First-principles data

PBE0-D3(BJ)/SMD//B3LYP-D4 run on aqueous Sn–N bond cleavage by H2O2 (O–O bond intact) in the Sn(OH)3-NHSn(OH)3 cluster model of an oxidized tin nitride surface, 1 M etchant, 3 more waters treated explicitly, bond from the metal to the incoming group forms first (remark: this method missed its lab check; includes the metal's uptake of water; the metal may hold too few waters; forms with a further bridge, which can be much lower, were left out) finished: Gibbs energy of the reactant complex relative to the separated reactants (25 °C) = -86.7 kJ/mol, Gibbs energy of the first transition state relative to the separated reactants (Sn-O forms, Sn-O breaks and H transfer, 25 °C) = 18.0 kJ/mol, Gibbs energy of the intermediate relative to the separated reactants (with the bond whole and a new group other than water on the metal, 25 °C) = -76.1 kJ/mol, Gibbs energy of the second transition state relative to the separated reactants (Sn-N breaks, 25 °C) = -20.4 kJ/mol, Gibbs energy of the product complex relative to the separated reactants (25 °C) = -78.3 kJ/mol
DFT-PBEsol run on GaN (wurtzite), Zn content 33.3% and Nb content 16.7% of cation sites, cell and ions relaxed to zero stress, one Ga24Zn16Nb8N48 SQS cell, single ferroelectric domain (remark: not checked against measurements) finished: elastic constant C11 = 265 GPa, elastic constant C12 = 125 GPa, elastic constant C13 = 101 GPa, elastic constant C33 = 238 GPa, elastic constant C44 = 63 GPa
rev-vdW-DF2 run on (0001)-oriented β-Si3N4 with 6.0 NH2 and 6.0 NH surface species per nm², band of the N-H stretch of hydrogen-bonded NH bonded to two Si (one mode per cell) at the reacting site after the step N-HfCl3* + NH3 → N-HfCl2(NH2)* + HCl (earlier: HfCl4 binds at N-H and loses Cl as HCl), 1.5 nm² surface cell (remark: such values missed their lab check in r2SCAN+rVV10; the product may have lower forms) finished: harmonic wavenumber = 2966 cm-1
ωB97M-V//ωB97X-D3(BJ) run on gas-phase dissociative electron attachment e⁻ + WCl5(SMe) → WCl5 + SMe⁻ (remark: not checked against measurements; far from the other functionals) finished: thermochemical threshold energy at 0 K = -0.66 eV
DFT-r2SCAN run on Al3Sc in Pm-3m, Fe on Al's site at the antiphase boundary on (111), with a shift of 1/2[1-10] finished: magnetic moment of Fe (on the site nearest the fault plane) = 2.60 μB, magnetic moment of Fe (far from the fault) = 2.51 μB
rev-vdW-DF2 run on elementary step CHCHCCHCH* → CHCHC* + C2H2* on θ-CuAl2(001) with Al termination (remark: not checked against measurements) finished: reaction energy (each species adsorbed separately) = 0.69 eV
HSE06 + Boltzmann transport with a constant mean free path run on HfPtGa in P-62c, at the r2SCAN equilibrium geometry (remark: not checked against measurements) finished: transverse orbital magnetoresistance Δρ/ρ (averaged over three axes, with field times mean free path at 100 T nm) = 1.4 %, transverse orbital magnetoresistance Δρ/ρ (averaged over three axes, with field times mean free path at 1000 T nm) = 52 %, longitudinal orbital magnetoresistance Δρ/ρ (averaged over three axes, with field times mean free path at 100 T nm) = 0.62 %, longitudinal orbital magnetoresistance Δρ/ρ (averaged over three axes, with field times mean free path at 1000 T nm) = 17 %
rev-vdW-DF2 with HSE06 band edges run on CuAu-I Ga0.5Al0.5As, substitutional magnesium on the aluminum site, ordered alloy, elemental reference states for all atomic chemical potentials (remark: not checked against measurements) finished: formation energy with Fermi level in mid gap = 0.36 eV, most stable charge with Fermi level in mid gap = -1 e
one-shot HSE06 on r²SCAN+rVV10 orbitals and geometries run on a free-standing (100) film of 5 cation layers cut from antipolar orthorhombic (Pbca) HfO2, indexed on a 10.0 × 5.2 × 5.0 Å cell, bare (remark: not checked against measurements; the k-mesh can miss a band edge) finished: ionisation energy (face with the higher vacuum level) = 8.19 eV, ionisation energy (face with the lower vacuum level) = 7.95 eV, electron affinity (face with the higher vacuum level) = 2.70 eV, electron affinity (face with the lower vacuum level) = 2.45 eV, calculated band gap (counting any surface states) = 5.50 eV
PBE0-D3(BJ) on r²SCAN+rVV10 geometries run on organosilicate glass (SiCOH) with CH3/Si = 1 (Si22C22O33H66 model), one HF molecule, most stable location in one simulation box, center-to-nearest-atom distance in undisturbed glass: 2.61 Å, shortest contact: H···O 1.70 Å (remark: not checked against measurements; the glass is a bond-switching model) finished: solution energy (from the free gas, negative if bound) = -0.51 eV
RPBE//r²SCAN+rVV10 run on H-covered Pd(111) at a coverage of 1.3 H atoms/nm², starting from the clean surface, 0.79 nm² supercell (remark: its electronic state is in doubt; r2SCAN+rVV10 missed its lab check on level shifts; r2SCAN+rVV10's magnetism here may be an artefact) finished: work function = 5.05 eV, change in work function from the unmodified surface = 0.03 eV
harmonic transition-state theory on optB88-vdW//rev-vdW-DF2 run on Rh(CH3)Cl2* → RhCl2* + CH3* on Al/Rh-terminated RhAl(110) (remark: the same calculation in rev-vdW-DF2 missed its lab check on barriers) finished: log10 of the forward rate constant in s⁻¹ (200 °C) = 5.4, log10 of the forward rate constant in s⁻¹ (300 °C) = 6.6, log10 of the forward rate constant in s⁻¹ (400 °C) = 7.5, log10 of the backward rate constant in s⁻¹ (300 °C, per site at unit coverages) = 4.8
r²SCAN+rVV10 run on TaN/o-Hf0.5Zr0.5O2/TaN stack in short circuit ((001)-oriented Pca2_1 film, Ta-terminated (111) electrodes), 8 cation planes thick, ordered alloy, rock-salt TaN strained to fit the film, abrupt single-domain model, polarization counted from cubic fluorite, polarized from bottom to top, with one O vacancy in the outermost layer at the top interface, one per 79 Å², neutral cell, planes counted from the interface that the polarization points away from (remark: not checked against measurements; an electrode reconstructed) finished: mean cation Bader charge in cation plane 1 = 2.32 e, mean cation Bader charge in cation plane 2 = 2.66 e, mean cation Bader charge in cation plane 3 = 2.67 e, mean cation Bader charge in cation plane 4 = 2.67 e, mean cation Bader charge in cation plane 5 = 2.67 e, mean cation Bader charge in cation plane 6 = 2.67 e
r²SCAN+rVV10 run on N-substituted o-HfO2 (Pca2₁, polar) with N on 3.12% of anion sites and compensating vacancies on 1.56% of O sites, (001) film, biaxial misfit strain +2%, Hf32O61N2 computational cell finished: mean Bader charge of Hf = 2.72 e, mean Bader charge of O = -1.37 e, mean Bader charge of N = -1.74 e
HSE06 on r²SCAN+rVV10 geometries run on the 180° domain wall on (010) in polar orthorhombic (Pca21) Hf0.944Ce0.056O2, with the tetragonal pattern kept and the polar layers in register, one random arrangement of 216 sites (remark: not checked against measurements) finished: wall energy = 338 mJ/m², mean barrier for the wall to move one step, held flat (with oxygen staying in its cation tetrahedron) = 66 mJ/m²
HSE06 on r²SCAN+rVV10 geometries run on iron substituted for lithium at the 180° domain wall on the (11-20) plane of LiNbO3 (space group R3c), Y wall, defect charged +2, at (0.25, 0.25, 0.25) of the rhombohedral cell of the unpolarized parent, 82 Å² of wall for each defect (remark: not checked against measurements; uncorrected for its images' field, which can attract the wall) finished: barrier for the wall to step through the defect (easier direction) = 0.755 eV, barrier for the wall to step through the defect (harder direction) = 0.838 eV, highest overall climb for the wall to pass the defect (easier direction) = 0.841 eV, highest overall climb for the wall to pass the defect (harder direction) = 0.868 eV